The H interstitial neighboring a Ti-on-Si substitution in β-Si3N4 in P63/m, #176 (Cs geometry, charge q = -2) was studied in RPBE at r²SCAN's lattice, where its average distance between the defect H and its 2 neighbouring Si atoms in a supercell of 84 lattice sites sampled at a single k-point equals 1.756 Å.